Simulation summary

Q: What does PBEsol give for Cd3SbAs (space group Cmme) (at 3 GPa)?
A: The lattice constant a is 7.658 Å, the lattice constant b is 10.20 Å, the lattice constant c is 6.451 Å, the density is 7.037 g/cm³, the mean distance to the nearest neighbour is 2.704 Å and the shortest distance from Cd to its first shell of neighbours is 2.642 Å.

Q: What does LDA give for monoclinic S2SiO6 (space group P21/c, No. 14)?
A: The theoretical smallest direct gap is 5.223 eV.

Task: estimate the PBEsol result for monoclinic TaMoCN (space group Cm, No. 8) (constrained to the TaNbCN lattice).
Answer: density of states at the Fermi level 0.147 states/eV per atom

Q: What does PBEsol give for spinel cobalt(II,III) oxide ((111) in-plane biaxial strain of -2.25%, no out-of-plane cell relaxation) (remark: not the ground state)?
A: The mean distance to the nearest neighbour is 1.865 Å, the shortest distance from Co to its first shell of neighbours is 1.861 Å and the longest distance from Co to its first shell of neighbours is 1.881 Å.

Q: What does r2SCAN give for hexagonal NaBeSb (space group P63/mmc, No. 194) ((0001) in-plane biaxial strain of -2.4%, no out-of-plane cell relaxation)?
A: The energy relative to the unstrained cell is 15.06 meV/atom and the mean in-plane stress, positive in tension is -4.373 GPa.

Task: estimate the PBE result for wurtzite aluminum nitride (space group P63mc, No. 186) ((10-10) in-plane biaxial strain of +0.5%).
Answer: hole mass (harmonic mean over directions) 0.652 m_e, energy relative to the unstrained cell 0.612 meV/atom and mean in-plane stress, positive in tension 1.956 GPa

Task: estimate the PBE result for orthorhombic Pt3Zn3Sn2 (space group Pmm2, No. 25) (remark: doubtful: it includes the strain energy of another functional's geometry).
Answer: energy of formation -0.27 eV/atom

Task: estimate the PBE+D3(BJ) result for trigonal ordered W0.5Mo0.5S2 (space group P-3m1, No. 164) ((0001) in-plane biaxial strain of +1%).
Answer: strain normal to the (0001) plane -0.321 %

Task: estimate the PBE+D3(BJ) result for trigonal TaMoS2Se2 (space group P3m1, No. 156) ((0001) in-plane biaxial strain of -0.75%).
Answer: strain normal to the (0001) plane 0.184 %

Q: What does PBEsol give for hexagonal ordered Si0.25Ge0.75 (space group P-6m2, No. 187)?
A: The lattice constant a is 3.966 Å, the lattice constant c is 13.02 Å, the density is 4.608 g/cm³, the mean distance to the nearest neighbour is 2.418 Å, the shortest distance from Ge to its first shell of neighbours is 2.422 Å and the longest distance from Ge to its first shell of neighbours is 2.472 Å.

Task: estimate the PET-OMat-S (machine-learned potential) result for LiCo3Fe3Ge4 (space group R3m) (+1% biaxial strain in the (11-20) plane).
Answer: volume 12.8 Å³/atom

Task: estimate the PBEsol result for Li3Al2Sb2 (space group C2/m).
Answer: energy of formation -0.09 eV/atom